formula & symmetry & system & functional & incompressibility [GPa] \\
\hline
Zn7S4Se3 & R3m & R3m order with 29% unlike pairs & Stillinger-Weber (force field) & 83 \\